RPBE//r²SCAN+rVV10 gives the etch step (*Si)2SiCl2 + F2(g) → (*Si)SiCl2F + *SiF (F2 breaking the Si-Si back bond; once the site has reacted with 1 Cl2) on (111) surface of silicon with one Cl atop every top-layer Si atom (periodic surface cell, 1.15 nm² in area) (remark: not checked against measurements; an adsorbed atom starts beneath the surface; includes the strain of a crowded layer) an initial-state adsorption energy E<sub>ads</sub> (negative values indicate binding) of 0.08 eV and a ΔE<sub>rxn</sub> (separated reactants → product, most favourable site found) of -6.71 eV.
HSE06 (relaxed in HSE06) gives self-trapped holes (a peroxide at charge +2) in amorphous In-Ga-Zn oxide (In:Ga:Zn = 5:1:6) (mean over sites at the top of the valence band, Fermi level at the conduction band minimum, against the perfect film) (remark: a learned potential made the glass; not checked against measurements, and a related check on crystals missed) an E<sub>f</sub> (q = +2) of 2.85 eV and an E<sub>f</sub> (q = +1) of 1.86 eV.
HSE06 on r²SCAN geometries predicts that a Ga atom (neighbours O at 1.81, 1.82, 1.84 and 1.87 Å; nearest metal Ga at 3.04 Å; 6.08 Å from the defect) at an O vacancy holding one H (charge 0; as H on metal; the missing O was bonded to 3 Ga; nearest metals Ga at 1.5 Å, Ga at 2.0 Å, Ga at 2.7 Å, Zn at 2.8 Å and Zn at 3.4 Å) in amorphous gallium zinc oxide with an atomic Ga:Zn ratio of 2:1 (remark: a learned potential made the glass; this form is never the stable one in HSE06) has a N<sub>s</sub>↑ − N<sub>s</sub>↓ in the atom's PAW sphere of 0.004 electrons, a p spin population ρ<sub>p</sub> inside the atom's PAW sphere of 0.004 electrons and a net spin of d character in the atom's projector augmented-wave sphere of 0.001 electrons.
LAK on r²SCAN geometries gives an O atom (bonded to 1 In and 2 Zn; 3.76 Å from the defect) at an O vacancy (charge +2; the missing O was bonded to 2 In, 1 Ga and 1 Zn; nearest metals Zn at 2.0 Å, In at 2.4 Å, Ga at 2.6 Å, In at 2.8 Å and Zn at 3.2 Å) in a-InGaZnO<sub>4</sub> (cooling rate 3 K/ps) (remark: such values missed their lab check; a learned potential made the glass) a ¹⁷O QCC (C_Q) of 3.93 MHz.
ωB97M-V//ωB97X-D3(BJ) gives the gas-phase dissociation NbMe3⁺ → NbMe2⁺ + CH3 (remark: not checked against measurements) a fragmentation energy at 0 K of 3.03 eV.
GGA-PBEsol predicts that rock salt Al0.67Sc0.33N with Y on 8.33% of the cation sites (stress-free, one quasi-random Al28Sc16Y4N48 cell) (remark: not checked against measurements) has a cell parameter a of 4.295 Å.
PBEsol (partly with r²SCAN force constants) + T-matrix and Boltzmann transport gives Ta on B's site in BN (F-43m) (neutral, 2 unpaired electrons) (remark: the same calculation in r2SCAN missed its lab check; leaves out scattering by the defect's spin or reorientation; rough, as a distortion around the defect is nearly unstable; the force constants are rough) a critical defect density n<sub>c</sub> for a 10% loss of lattice thermal conductivity (LTC) at 300 K of 4.4e+18 cm^-3 and a critical defect density n<sub>c</sub> for a 50% loss of lattice thermal conductivity (LTC) at 300 K of 5.1e+19 cm^-3.
r²SCAN+rVV10 predicts that a Mo atom (in ClMoO2; bonded to 2 O and Cl, and to 2 O of the surface) of the adsorbed product of the step O-H* + MoO2Cl2 → O-MoO2Cl* + HCl on a-HfO<sub>2</sub> with OH coverage of 6.7 nm⁻² (adsorbed at an areal density of 0.84/nm²) (remark: one small patch, and a learned potential made the glass; the product may have lower forms) has a minimum Mo–O bond length of 1.68 Å, a length of the longest molybdenum–oxygen bond of 1.79 Å, a bonded Mo–Cl distance of 2.45 Å, a length of the shortest bond from molybdenum to surface oxygen of 1.79 Å, a d<sub>max</sub>(Mo–O) to the surface of 2.12 Å and a z − z(top heavy atom of the adsorbate-free surface) of 0.0 Å.